{"compound": "a-InGaZnO4 (low density, 5.53 g/cc)", "system": "Ga atom (bonded to 4 O; 3.01 Å from the defect) at interstitial H (charge -1; as a hydroxyl; nearest metals Zn at 2.5 Å, Ga at 2.6 Å, In at 2.7 Å, Zn at 2.8 Å and Ga at 3.0 Å)", "method": "HSE06 on r2SCAN geometries", "remark": "such values missed their lab check; a learned potential made the glass; the structure isn't a minimum in HSE06; metals trap two of the electrons, and in HSE06 such forms are almost never as stable as charge +1; includes a lasting rearrangement of the glass; the sign means little, as η is near 1", "quadrupole coupling C_Q of ⁷¹Ga [MHz]": -16.6}